DFT results

| Compound | Case | Method | Mean atomic charge of Mg from Bader analysis [e] | Mean atomic charge of Hf from Bader analysis [e] | Mean atomic charge of Zr from Bader analysis [e] | Mean atomic charge of O from Bader analysis [e] |
|---|---|---|---|---|---|---|
| Pbca-phase Hf<sub>0.5</sub>Zr<sub>0.5</sub>O<sub>2</sub>:Mg (Mg on 3.12% of cation sites) with compensating vacancies on 1.56% and further uncompensated vacancies on 1.56% of O sites | no applied stress, one SQS realization with cell contents Zr<sub>16</sub>Hf<sub>15</sub>MgO<sub>62</sub> | r2SCAN+rVV10 | 1.77 | 2.71 | 2.62 | -1.36 |